Computed values

Mn2RuSi (space group F-43m) by r2SCAN meta-GGA -> Mn 3d orbital occupancy per atom 5.7, centroid of the occupied Mn 3d PDOS (EF = 0) -3.04 eV, Ru 4d orbital occupancy per atom 7.6, centroid of the occupied Ru 4d PDOS (EF = 0) -3.20 eV, Si 3p orbital occupancy per atom 3.1, centroid of the occupied Si 3p PDOS (EF = 0) -4.72 eV
ZrTiMn2 (space group P4/mmm) by r2SCAN meta-GGA -> Zr 4d orbital occupancy per atom 3.3, centroid of the occupied Zr 4d PDOS (EF = 0) -1.89 eV, Ti 3d orbital occupancy per atom 3.0, centroid of the occupied Ti 3d PDOS (EF = 0) -1.55 eV, Mn 3d orbital occupancy per atom 5.7, centroid of the occupied Mn 3d PDOS (EF = 0) -2.44 eV
SrCuSi4O10 (space group P4/ncc) by r2SCAN+U -> Cu 3d orbital occupancy per atom 9.2, Cu 3d-band center vs. VBM (occupied states) -3.09 eV, Si 3p orbital occupancy per atom 0.9, Si 3p-band center vs. VBM (occupied states) -5.42 eV, O 2p orbital occupancy per atom 5.2, O 2p-band center vs. VBM (occupied states) -3.42 eV
TlAgUS3 (space group Cmcm) by r2SCAN+rVV10 -> U 5f orbital occupancy per atom 2.9, U 5f-band center vs. VBM (occupied states) -0.99 eV, S 3p orbital occupancy per atom 4.5, S 3p-band center vs. VBM (occupied states) -3.26 eV
Li4CeSc3Se8 (space group R-3m) by r2SCAN meta-GGA -> Ce 5d orbital occupancy per atom 1.9, Ce 4f orbital occupancy per atom 1.2, Ce 4f-band center vs. VBM (occupied states) -0.33 eV, Sc 3d orbital occupancy per atom 1.6, Se 4p orbital occupancy per atom 4.9, Se 4p-band center vs. VBM (occupied states) -3.41 eV
La2Mg3Ni2Zn (space group Cm) by r2SCAN meta-GGA -> Zn 3d orbital occupancy per atom 10, centroid of the occupied Zn 3d PDOS (EF = 0) -7.06 eV
TlCdRhCl6 (space group P312) by r2SCAN+rVV10 -> Tl 6s orbital occupancy per atom 2.0, Tl 6s-band center vs. VBM (occupied states) -3.27 eV, Tl 6p orbital occupancy per atom 0.7, Cd 4d orbital occupancy per atom 10, Cd 4d-band center vs. VBM (occupied states) -7.37 eV, Rh 4d orbital occupancy per atom 7.6
Ca2TeS (space group P63/mmc) by r2SCAN+rVV10 -> Te 5s orbital occupancy per atom 1.8, Te 5s-band center vs. VBM (occupied states) -10.20 eV, Te 5p orbital occupancy per atom 5.4, Te 5p-band center vs. VBM (occupied states) -1.73 eV, S 3p orbital occupancy per atom 5.4, S 3p-band center vs. VBM (occupied states) -2.82 eV